beta-Ga₂O₃, Br on the O site, O sublattice position coordinated by 3 Ga atoms, mean separation 1.91 Å, total spin magnetization 1 μB (charge state +2), 0 μB (charge state +1) by DD-r2SCAN (remark: one charge is never the lowest (negative U); such barriers missed their lab check, and real ones can be far lower) → classical barrier to electron trapping by the defect in charge state +2, from configuration-coordinate curves 1.72 eV
GaN, vacancy–Zn defect pair (V_{Ga}–Zn_{Ga}), total spin moment of 2 μB in the 0 charge state and 3 μB in the -1 charge state, with a metastable structure in the 0 charge state by HISS (remark: the same atoms are lower as another defect; may be a broken-symmetry spin state; the spin is unsure; the carrier's state changes on the way, so the curve is extrapolated; the carrier changes its orbital on the way; from an extrapolated curve; such barriers missed their lab check, and real ones can be far lower) → classical barrier to electron trapping by the defect in charge state 0, from configuration-coordinate curves 1.18 eV
4H-SiC, O–H defect pair (Oᵢ–Hᵢ), total spin moment of 1 μB in the 0 charge state and 0 μB in the -1 charge state, with a metastable structure in the -1 charge state by HISS (remark: one charge is never the lowest (negative U); such barriers missed their lab check, and real ones can be far lower) → classical barrier to electron trapping by the defect in charge state 0, from configuration-coordinate curves 0.11 eV, Marcus electron-capture barrier, q = 0 0.09 eV
sapphire (Al₂O₃), Re on the Al site, μ_tot(q = +3) = 1 μB, μ_tot(q = +2) = 2 μB by HISS (remark: the carrier changes its orbital on the way; from an extrapolated curve; such barriers missed their lab check, and real ones can be far lower) → E_b,p (classical, CC diagram, q = +2 before capture) 0.01 eV
monoclinic HfO₂, H–Ta defect pair (Hᵢ–Ta_{Hf}), total spin moment of 0 μB in the +2 charge state and 1 μB in the +1 charge state, with a metastable structure in the +1 charge state by HSE06 (remark: one charge is never the lowest (negative U); the pair isn't bound at some charges; from an extrapolated curve; such barriers missed their lab check, and real ones can be far lower) → classical barrier to electron trapping by the defect in charge state +2, from configuration-coordinate curves 0.08 eV
Si, Zn–Ge defect pair (Zn_{Si}–Ge_{Si}), μ_tot(q = -1) = 1 μB, μ_tot(q = -2) = 0 μB by HISS (remark: from an extrapolated curve; such barriers missed their lab check, and real ones can be far lower) → E_b,p (classical, CC diagram, q = -2 before capture) 1.04 eV